r²SCAN+rVV10 gives Cmcm YGe(001) on Fm-3m K2Te(110) (remark: this method failed a lab check: work of separation) a work per unit area to separate the interface into two free surfaces of 0.634 J/m². r²SCAN+rVV10 predicts that NbC (100) (Fm-3m) on a SrO (100) (Fm-3m) substrate (remark: this method failed a lab check: work of separation) has a work per unit area to separate the interface into two free surfaces of 0.756 J/m². r²SCAN+rVV10 predicts that Fm-3m LiBr(100) on Pnnm FeAs2(010), fit 2 has a work per unit area to separate the interface into two free surfaces of 0.234 J/m², a minimum interfacial distance of 2.75 Å and an interface dipole of -0.471 eV. r²SCAN+rVV10 gives BaF<sub>2</sub> (110) (Fm-3m) on a CuInTe<sub>2</sub> (110) (I-42d) substrate a work per unit area to separate the interface into two free surfaces of 0.533 J/m², a minimum interfacial distance of 2.16 Å and an interface dipole of -1.54 eV. r²SCAN+rVV10 gives WSe<sub>2</sub> (0001) (P6<sub>3</sub>/mmc) on a GaSe (0001) (P6<sub>3</sub>/mmc) substrate a work per unit area to separate the interface into two free surfaces of 0.260 J/m², a minimum interfacial distance of 3.65 Å and an interface dipole of 0.0145 eV. r²SCAN+rVV10 gives CaO (100) (Fm-3m) on an In<sub>2</sub>Ge<sub>2</sub>O<sub>7</sub> (010) (C2/m) substrate a work per unit area to separate the interface into two free surfaces of 1.37 J/m², a minimum interfacial distance of 2.11 Å and an interface dipole of -2.00 eV. r²SCAN+rVV10 gives NaBr (100) (Fm-3m) on a CuAlO<sub>2</sub> (01-12) (R-3m) substrate a work per unit area to separate the interface into two free surfaces of 0.411 J/m², a minimum interfacial distance of 2.64 Å and an interface dipole of -0.386 eV. r²SCAN+rVV10 gives YSi<sub>2</sub> (10-10) (P6/mmm) on a NaCl (100) (Fm-3m) substrate (remark: this method failed a lab check: work of separation) a work per unit area to separate the interface into two free surfaces of 0.292 J/m². r²SCAN+rVV10 predicts that HfS<sub>2</sub> (0001) (P-3m1) on a La<sub>4</sub>Ti<sub>3</sub>O<sub>12</sub> (0001) (R-3) substrate has a work per unit area to separate the interface into two free surfaces of 0.389 J/m², a minimum interfacial distance of 3.14 Å and an interface dipole of 0.300 eV. r²SCAN+rVV10 gives ZrO<sub>2</sub> (110) (Fm-3m) on a NiWO<sub>4</sub> (120) (P2/c) substrate a work per unit area to separate the interface into two free surfaces of 1.88 J/m², a minimum interfacial distance of 1.85 Å and an interface dipole of -1.57 eV. r²SCAN+rVV10 predicts that FePt (001) (P4/mmm) on a MgO (100) (Fm-3m) substrate (remark: this method failed a lab check: work of separation) has a work per unit area to separate the interface into two free surfaces of 0.943 J/m². r²SCAN+rVV10 predicts that Nb(110) on TiC(001) (rock salt structure) has a reversible work per unit area to separate the interface into two free surfaces of 3.83 J/m², a work of adhesion (capped at twice the metal surface energy) of 3.83 J/m², a contact angle (CA) of 57.1 degrees and a separation between the metal and substrate slabs of 1.52 Å. r²SCAN+rVV10 predicts that Sb (0001) (R-3m) on a ZnF<sub>2</sub> (100) (P4<sub>2</sub>/mnm) substrate (remark: this method failed a lab check: work of separation) has a work per unit area to separate the interface into two free surfaces of 0.236 J/m². r²SCAN+rVV10 gives YPt<sub>3</sub> (100) (Pm-3m) on a NaBr (100) (Fm-3m) substrate (remark: this method failed a lab check: work of separation) a work per unit area to separate the interface into two free surfaces of 0.891 J/m². r²SCAN+rVV10 gives I4/mmm WSi2(101) on F-43m InP(110) (remark: this method failed a lab check: work of separation) a work per unit area to separate the interface into two free surfaces of 1.69 J/m². r²SCAN+rVV10 predicts that SrIn<sub>2</sub>P<sub>2</sub> (0001) (P6<sub>3</sub>/mmc) on a SnF<sub>4</sub> (001) (I4/mmm) substrate has a work per unit area to separate the interface into two free surfaces of 0.702 J/m², a minimum interfacial distance of 2.09 Å and an interface dipole of -2.62 eV.